Simulation summary

Q: What does GW (G0W0@PBE) give for Ca3P2 in P-3m1, No. 164?
A: The calculated smallest direct gap is 2.463 eV.

Task: estimate the r2SCAN+D3(BJ) result for ScInN2 in Pmn21.
Answer: calculated smallest direct gap 1.968 eV

Task: estimate the HSE06@PBE result for K2SbNbO6 in P4/mmm, No. 123.
Answer: calculated smallest direct gap 2.942 eV

Q: What does HSE06@PBE give for ordered Sn0.75Ge0.25O in P21, No. 4 (-2% biaxial strain in the (010) plane)?
A: The calculated smallest direct gap is 2.149 eV.

Task: estimate the r²SCAN result for cubic BaTiO3.
Answer: calculated smallest direct gap 2.374 eV
In experiments on it, the band gap is 3.41 eV (thermal gap from high-temperature equilibrium conductivity (above 600 C), conductivity minimum vs PO2).

Q: What does WC give for Y2ZrO5 in C2/c, No. 15?
A: The calculated smallest direct gap is 4.389 eV.

Q: What does GLLB-SC give for β-SiC (+1.2% uniaxial strain along [001])?
A: The calculated smallest direct gap is 5.557 eV.
Measurements on unstrained SiC (cubic, F-43m) find a smallest direct gap of 6.0 eV (300 K).

Task: estimate the HSE06@PBE result for MgCdZn4O6 in Cm, No. 8.
Answer: calculated smallest direct gap 2.505 eV

Q: What does LDA give for AgYSTe in R3m, No. 160?
A: The calculated smallest direct gap is 1.526 eV.

Task: estimate the HSE06@PBE result for Ba2CdHgO4 in Pmn21.
Answer: calculated smallest direct gap 1.860 eV

Q: What does HSE06@PBE give for Ga2Al3Sb5 in Imm2 (-2.25% biaxial strain in the (100) plane)?
A: The calculated smallest direct gap is 1.397 eV.

Q: What does HSE06 give for ordered NaCl0.8Br0.2 in R-3m, No. 166 (+2.4% biaxial strain in the (0001) plane)?
A: The calculated smallest direct gap is 5.611 eV.

Task: estimate the GGA-PBE result for cubic K2SnBr6 in Fm-3m, No. 225.
Answer: calculated smallest direct gap 1.125 eV

Q: What does PBE+D3(BJ) give for InGa5Te6 in Cm, No. 8 (remark: doubtful: the gap is so narrow that the bands may be crossed or inverted)?
A: The calculated smallest direct gap is 0.342 eV.

Q: What does HSE06@PBE give for B4AlSbAs4 in Cm, No. 8?
A: The calculated smallest direct gap is 1.529 eV.

Task: estimate the HSEsol result for ordered Cd0.2Mg0.8S0.2Se0.8 in Imm2, No. 44.
Answer: calculated smallest direct gap 3.057 eV